First-principles data

HSE06 hybrid DFT predicts that a regular Ga-O bond near the interface of amorphous HfO2 on amorphous InGa3Zn2O8 (2.2 Å into the amorphous InGa3Zn2O8 from interface 1, total charge 0, reaction: Ga-O + HF → Ga-F + H-O) (remark: one path at one site in one model; the bonds that change differ from those named; an end point may not be fully relaxed; the path dips below its start; not checked against measurements) has a ΔE_IS vs. neutral site + HF(g) of -0.05 eV.
r2SCAN meta-GGA gives a regular Al-O bond near the interface of amorphous Al2O3 on amorphous In3GaZn2O8 (0.0 Å into the amorphous Al2O3 from interface 1, total charge 0, reaction: among the atoms of Al-O + HF, a step that breaks Zn-O, Zn-O, O-H, O-Al and Al-O and forms Ga-O, Zn-O, Zn-O, Zn-O, O-H and Al-O) (remark: one path at one site in one model; may include a change elsewhere in the stack; not checked against measurements) a ΔE_IS vs. neutral site + HF(g) of -0.27 eV and a final-state energy relative to the isolated neutral site and gas-phase HF of -0.47 eV.